Computed values

Task: estimate the PBEsol result for wurtzite AlN doped with 16.7% Y on the cation sites, with the dopants aligned in continuous columns along the c axis (stress-free, Al40Y8N48 cell, uniform polarization reversal through the layered hexagonal structure) (remark: not checked against measurements).
Answer: switching barrier E_b 252.4 meV per formula unit and total energy change on polarization reversal with the dopant configuration frozen -0.1 meV per formula unit

Task: estimate the HSE06 result for the (F_O + As_Ge) complex in rutile germania (charge +1, spin 1/2, about Cs symmetry, nucleus: O with 2 Ge at 1.86 to 1.94 Å and 1 As at 1.94 Å, 1.94 Å from the atom with the most spin) (remark: this charge is never the stable one).
Answer: oxygen-17 hyperfine interaction tensor eigenvalue closest to zero -94.8 MHz, ¹⁷O principal hyperfine coupling constant (middle by magnitude) -95.5 MHz, ¹⁷O principal hyperfine coupling constant (largest in magnitude) -159 MHz and core spin-polarisation contribution to A_iso(¹⁷O) 15.9 MHz

Task: estimate the PBEsol on r²SCAN+rVV10 geometries result for the short-circuited Ru(0001)/Pca2_1-Hf0.5Zr0.5O2(111)/Ru(0001) heterostructure (6 cation planes thick, ordered alloy, hcp Ru strained to fit the film, abrupt single-domain model, polarization counted from cubic fluorite, with Hf in place of all the outermost cations at its top interface, at the bottom electrode) (remark: the same calculation in r2SCAN+rVV10 missed its lab check; includes any change in the interface's bonding).
Answer: ΔΦ_B for electrons (P away from electrode − P toward electrode) -0.20 eV

Task: estimate the PBEsol result for orthorhombic platinum silicide in Pnma, No. 62 (MnP-type structure, axes b < a < c, in shear on (010) along [100], other stresses relaxed) (remark: not checked against measurements; in r2SCAN the structure is unstable, or nearly so, even before it's strained; another distortion may set in much earlier; earlier instabilities weren't tested).
Answer: engineering shear strain at peak shear stress 29.8 %

Q: What does harmonic transition-state theory on r²SCAN+rVV10//rev-vdW-DF2 give for the reaction Ti(CH3CH(CH2)CH3)CpCl2* → TiCpCl2* + CH3CH(CH2)CH3* on Al-terminated γ-TiAl(110) (remark: the same calculation in rev-vdW-DF2 missed its lab check on barriers; a lower path, on which other bonds change too, may exist; the slab's lower magnetic state isn't used)?
A: The log10 k_f(200 °C) in s⁻¹ is 3.5, the log10 k_f(300 °C) in s⁻¹ is 5.3 and the log10 k_f(400 °C) in s⁻¹ is 6.6.

Task: estimate the r2SCAN result for an O atom (bonded to 4 Zn; 2.65 Å from the defect) at an O vacancy holding two H (charge 0; as two H on metals; the missing O was bonded to 4 Zn; nearest metals Zn at 1.9 Å, Zn at 1.9 Å, Zn at 2.3 Å, Zn at 2.4 Å and Zn at 3.1 Å) in amorphous ternary oxide containing indium and zinc in a mole ratio of 1 to 5 (remark: such values missed their lab check; a learned potential made the glass).
Answer: ¹⁷O quadrupole coupling constant (C_Q) 2.03 MHz and η (EFG) 0.70

Q: What does HSE06 (partly with r²SCAN force constants) + T-matrix and Boltzmann transport give for a vanadium substitutional on Ga in β-gallium(III) oxide in C2/m, No. 12 (octahedral Ga site, charge +2, no free-carrier scattering, averaged over directions) (remark: the same calculation in r2SCAN missed its lab check on dopants that give free carriers; the defect's scattering is probably a little low; the change in the bonds probably reaches beyond the atoms calculated)?
A: The 300 K lattice thermal conductivity at a defect density of 1E17 cm-3 is 16.2 W m⁻¹ K⁻¹, the phononic thermal conductivity at room temperature with 1 × 10¹⁸ defects per cubic centimeter is 16.2 W m⁻¹ K⁻¹, the 300 K lattice thermal conductivity at a defect density of 1E19 cm-3 is 15.7 W m⁻¹ K⁻¹, the κ_ph (T = 300 K, N_def = 1 × 10²⁰ cm⁻³) is 12.9 W m⁻¹ K⁻¹ and the k_L (300 K, defect conc. 1e21 cm⁻³) is 7.08 W m⁻¹ K⁻¹.

Q: What does HSE06 ΔSCF on r²SCAN geometries give for the nearest metal to an H on metal at an O vacancy holding two H (charge 0) in amorphous mixed oxide of indium, gallium and zinc in the atomic proportions 2:1:2 (remark: not checked against measurements; a learned potential made the glass; most sites include a lasting rearrangement of the glass)?
A: The mean Zn 2p core-level binding-energy shift over 4 Zn sites (relative to the Zn mean in the defect-free film) is 0.38 eV, the lowest Zn 2p binding energy shift among 4 Zn sites with respect to the Zn average in the defect-free film is -0.12 eV, the Zn 2p core-level binding energy shift relative to the Zn average in the defect-free film (maximum over 4 sites where the atom is Zn) is 0.70 eV and the intersite spread in the chemical shift of the Zn 2p photoelectron binding energy (1σ, restricted to the 4 sites where that atom is Zn) is 0.39 eV.

Q: What does r²SCAN on r²SCAN+rVV10 geometries give for a surface N atom (bonded to 4 Al; 0.1 Å below the adsorbate-free surface's top heavy atom) beside intact adsorbed Mo(CO)6 on bare (10-10) face of AlN (coverage 1.08 per nm²) (remark: a bond of the surface opens)?
A: The ground-state q_Bader(N) is -2.39 e and the Bader charge on N in the core-hole state, including the charge of the hole is -1.75 e.

Q: What does r²SCAN+rVV10 give for the band of the rock of CH3 bonded to C (the 2nd highest in wavenumber of 4 such; 4 modes per cell) at the reacting site after the step N-H* + Mo(NtBu)2(NMe2)2 → N-Mo(NtBu)2(NMe2)* + HNMe2 on β-Si3N4(0001) (NH2: 6.0 nm⁻², NH: 6.0 nm⁻²) (1.5 nm² cell) (remark: not checked against measurements; the product may have lower forms)?
A: The I_IR per cell (E ⊥ surface) is 0.8 km/mol.

Q: What does r2SCAN give for the (Ca_Al + Ca_Al) complex in α-aluminum oxide (in its lowest form at each charge) (remark: the supercell may bias an open shell's anisotropy; not checked against measurements)?
A: The lowest principal value of the force dipole tensor at defect charge q = -1, Fermi level at the top of the valence band (positive when it dilates the crystal) is 21.9 eV, the intermediate principal value of the force dipole tensor (elastic dipole, positive for dilation of the crystal) in the -1 charge state, E_F at the valence band top is 43.3 eV and the largest principal elastic dipole component, q = -1, Fermi level referenced to and set at the VBM (positive sign for lattice dilation) is 50.0 eV.

Q: What does HSE06 on r²SCAN geometries give for an O atom (bonded to 3 In and 1 Zn; 2.50 Å from the defect) at an O vacancy holding one H (charge +1; as H on metal; the missing O was bonded to 4 In; nearest metals In at 2.0 Å, In at 2.2 Å, In at 2.2 Å, In at 2.3 Å and Ga at 3.3 Å) in amorphous In-Ga-Zn oxide (In:Ga:Zn = 3:2:1) (remark: such values missed their lab check; a learned potential made the glass)?
A: The ¹⁷O quadrupole coupling constant (C_Q) is 4.26 MHz.

Task: estimate the ωB97M-V/C-PCM//B3LYP-D4 result for aqueous Si-N bond rupture in the Si(OSiH3)2(NH2)-NHSiH3 cluster model of Si oxynitride with H3PO4 and H3O⁺ as co-reactants (3 further explicit waters, etchant at 1 mol/L, its parts already together, associative path) (remark: this method missed its lab check; probably overstates the barrier, as another protonated group would leave first; ωB97M-V's Si-N barriers are far below those from measured etch rates).
Answer: ΔG‡(25 °C, largest rise from reactants or any earlier minimum) 21.1 kJ mol⁻¹ and log₁₀(k_TST/s⁻¹) per bond (25 °C, [preassociated etchant] = 1 M) 9.1

Task: estimate the HSE06 result for an O vacancy with one H 3.6 Å away (charge 0; as H on metal; the missing O was bonded to 1 In, 1 Ga and 2 Zn; the metals nearest to the vacant site are In at 2.0 Å, In at 2.0 Å, Zn at 2.1 Å, Ga at 2.6 Å and Zn at 3.3 Å) in amorphous In-Ga-Zn oxide (In:Ga:Zn = 1:1:2) (remark: not checked against measurements; a learned potential made the glass; it may ionize in a larger cell).
Answer: E(q) − [E(q+1) + E(q−1)]/2 (positive means charge state q is never stable) 0.99 eV

Q: What does HSE06 give for Si_i near the SiO2/Si3N4 interface (2.4 Å into the amorphous Si3N4 from interface 1, bonded to 2 N + 1 O + 1 Si at charge +2, bonded to 2 N + 1 Si at charge -2) (remark: one site in one model; includes a wider rearrangement of the stack; the defect moves or rebonds away from this site; this method missed its lab check)?
A: The (+1/0) charge transition level above the a-Si3N4 VBM is 1.53 eV, the conduction band minimum of amorphous Si3N4 minus the (+1/0) charge transition level is 2.92 eV, the (+1/0) charge transition level above the a-SiO2 VBM is 3.94 eV and the conduction band minimum of amorphous SiO2 minus the (+1/0) charge transition level is 3.53 eV.

Q: What does PBE0-D3(BJ) on r²SCAN+rVV10 geometries give for the reaction Si-O + HCl → Si-Cl + H-O of one molecule with one Si-O bond in amorphous Al2SiO5 (at one 1.61 Å bond picked for a low product, with the attacked Si bonded to 4 O, and the leaving O to 1 Si and 1 Al at an angle of 113° to the bond) (remark: a learned potential made the glass)?
A: The computed E_g(Γ) before the molecule arrives is 6.62 eV.

Task: estimate the r²SCAN+rVV10 result for a surface Si atom (bonded to 3 Si, and to C of the adsorbate; 0.2 Å above the adsorbate-free surface's top heavy atom) beside intact adsorbed aniline on bare Si(111) reconstructed 2×2 with adatoms and rest atoms (coverage 0.65 per nm²) (remark: the real surface's full reconstruction is left out).
Answer: min. Si-Si bond distance 2.43 Å, longest Si–Si bond length 2.59 Å and Si(surface)-C(adsorbate) bond distance 2.01 Å

Task: estimate the ωB97M-V/SMD//B3LYP-D4 result for the Si(OH)3-NHSi(OH)3 + H3PO4 reaction in water (Si–N bond breaking, silicon nitride cluster model) (3 further explicit waters, etchant at 1 mol/L, associative path) (remark: this method missed its lab check; in ωB97M-V/SMD it lies below a neighboring minimum, so is no barrier from that side).
Answer: free energy of the hydrogen-transfer transition state TS2 with respect to the isolated reactants at 25 °C 16.5 kJ mol⁻¹

Q: What does transition-state theory on HSE06//r²SCAN+rVV10 with r²SCAN+rVV10's prefactor give for Zr on 1L 1T-HfS2 (one adsorbed atom) (remark: the same calculation in r2SCAN+rVV10 missed its lab check on barriers; assumes that the spin changes freely along the path)?
A: The surface-diffusion hop rate per path, lowest-barrier direction, 25 °C is 7e-07 s⁻¹, the surface-diffusion hop rate per path, lowest-barrier direction, 100 °C is 0.0042 s⁻¹, the surface-diffusion hop rate per path, lowest-barrier direction, 250 °C is 83 s⁻¹ and the surface-diffusion hop rate per path, lowest-barrier direction, 400 °C is 20000 s⁻¹.

Q: What does r²SCAN+rVV10 give for tetragonal SrTiO3(001) with TiO2 termination, initially bare, after exchange of 5.0 O/nm², each for 2 Br (1.21 nm² cell) (remark: a rebuilt layer, which a real surface needn't reach)?
A: The mean Bader charge before modification of surface Sr bonded to 1 Br of the added atoms is 1.62 e, the post-modification mean Bader charge of surface Sr bound to 1 added Br is 1.61 e, the mean Sr–O back-bond length before modification, for back bonds that stay intact, surface Sr bonded to 1 of the added Br is 2.694 Å and the d_bb(Sr–O), mean over intact back bonds, after modification, surface Sr bonded to 1 added Br is 2.753 Å.

Task: estimate the r2SCAN result for grain boundary diffusion of P in bcc Mo along the Σ3(111)[1-10] symmetric tilt boundary (remark: this method missed its lab check).
Answer: segregation energy from the energetically most favorable site in bulk molybdenum (negative if exothermic) -1.82 eV

Task: estimate the HSE06 ΔSCF on r²SCAN+rVV10 geometries result for a C atom (bonded to 2 F, and to O and Hf of the surface) of intact adsorbed CF2 on hydroxylated monoclinic HfO2(-111) surface (2.3 terminal OH/nm², 2.3 bridging OH/nm²) (coverage 0.76 per nm²) (remark: its lab check passed, but had no case like this; at best metastable, as a reacted form is lower; a bond of the surface opens).
Answer: E_B(C 1s) (adsorbate-free surface E_vac = 0, calibrated to one experimental line) 293.98 eV

Task: estimate the rev-vdW-DF2 result for the reaction Ru(Me-amd)2(CO)2* → Ru(Me-amd)2(CO)* + CO* on Ru(0001) (Me-amd: N,N'-dimethylacetamidinate) (remark: this method missed its lab check; the barrier may be far too high, as the path may not begin at the reactant's lowest pose).
Answer: activation energy from the adsorbed reactant 0.25 eV and TS energy vs. gas-phase reactant -4.47 eV

Q: What does r2SCAN give for Hf on Zr's site next to Si on Zr's site in monoclinic ZrO2 in P21/c (charge -1, C1 symmetry, local vibrational mode: the highest of 2, mainly a stretch of O-Si) (remark: its lab check passed, but had no case like this)?
A: The ν_harm is 869 cm-1, the ω_harm (defect ²⁸Si → ³⁰Si) is 864 cm-1 and the harmonic vibrational frequency with ¹⁸O substituted for ¹⁶O at an O site 1.66 Å from the defect Si atom is 837 cm-1.

Task: estimate the r2SCAN result for a vacant N site near the interface of SiO2 on both polar faces of GaN (0.7 Å into the GaN from interface 2, the N face, (000-1), of GaN against SiO2, at a site bonded to 3 Ga + 1 Si) (remark: one site in one model; the defect moves or rebonds away from this site; includes a wider rearrangement of the stack; the same calculation in HSE06 missed its lab check).
Answer: ε(+3/+1) − E_VBM, GaN 0.70 eV

Task: estimate the r²SCAN+rVV10 result for antipolar orthorhombic (Pbca) HfO2 with Be on 3.12% of the cation sites and compensating vacancies on 1.56% of the O sites (clamped to the polar phase's (111) plane at 0% biaxial strain, in its own lowest orientation, one quasi-random Hf31BeO63 cell) (remark: not checked against measurements).
Answer: computed band gap (counting any defect levels) 4.15 eV

Q: What does HSE06 give for a Si atom (bonded to 3 N at 1.73 to 2.10 Å and 1 Ga at 2.53 Å; 2.5 Å from the defect's centre; 1.7 Å into the amorphous Si3N4 from the interface at the metal face (0001) of Al0.25Ga0.75N) at a Ga dangling bond (backed by three N) (charge -1; 0.5 Å into the Al0.25Ga0.75N from the interface at the metal face (0001) of Al0.25Ga0.75N) in a stack of Si3N4/Al0.25Ga0.75N (polar faces) (remark: one small model of the interface; the defect has rebonded away from its first site)?
A: The q_Si (IAO, ground state) is 1.03 e.

Q: What does HSE06 give for Mg on Ga's site next to Mg on Ga's site in zinc-blende GaP in F-43m (charge -1, spin 1/2, about C2v symmetry, nucleus: Ga with 4 P at 2.33 to 2.37 Å, 4.47 Å from the atom with the most spin, mean of 4 alike) (remark: probably depends on the cell's size; the isotropic part lacks core polarization)?
A: The smallest-magnitude principal value of the ⁶⁹Ga hyperfine tensor is -18.5 MHz, the ⁶⁹Ga A-tensor eigenvalue of intermediate magnitude is -19.5 MHz and the gallium-69 hyperfine parameter along the principal axis of strongest coupling is -20.7 MHz.

Q: What does DD-r²SCAN give for the point defect Rh_In in ZB indium phosphide (net spin 2 μB at charge 0 and 3 μB at charge -1) (remark: the spin is unsure; such values missed their lab check)?
A: The emission bandwidth at 0 K for electron capture by a center of charge 0 is 0.14 eV and the emission bandwidth at 0 K for hole capture by a center of charge -1 is 0.13 eV.

Q: What does r2SCAN give for Ce-substituted ZnO (P63mc, Zn-site dopant fraction 2.78%, dopant concentration 1.2×10²¹ cm⁻³) (periodic array of neutral dopants, at the undoped r2SCAN lattice, site symmetry m, no spin-orbit coupling) (remark: not checked against measurements; another form is close in energy, and other methods may prefer it)?
A: The mean energy of the third-lowest majority-spin Ce f level in the conduction band (above the valence band edge) is 4.43 eV, the bottom of the third-lowest majority-spin Ce f level in the conduction band (above the valence band edge) is 4.32 eV, the top of the third-lowest majority-spin Ce f level in the conduction band (above the valence band edge) is 4.45 eV, the filling of the third-lowest majority-spin Ce f level in the conduction band is 0.0 % and the share on Ce of the third-lowest majority-spin Ce f level in the conduction band is 85 %.

Q: What does PBEsol on rescaled r²SCAN geometries give for a free-standing (001) slab, 1.82 nm thick, of orthorhombic hafnium disilicide in Cmcm, No. 63 (10 atomic layers) (remark: not checked against measurements)?
A: The per-atom excess energy E_exc vs. bulk (0 K) is 0.184 eV per atom and the (E − E_bulk)/A at 0 K (A the nominal surface area) is 1.67 J/m2.

Task: estimate the PBEsol (partly with r²SCAN force constants) + T-matrix and Boltzmann transport result for the point defect P_O in bixbyite indium(III) oxide in Ia-3, No. 206 (charge +3, P relaxed off the site, like an interstitial beside a vacancy, no free-carrier scattering) (remark: the same calculation in r2SCAN missed its lab check on dopants that give free carriers; the defect's scattering is probably a little low).
Answer: critical defect concentration for a 10% drop in κ_L at room temperature 6e+18 cm^-3 and critical defect concentration for a 50% drop in κ_L at room temperature 1.1e+20 cm^-3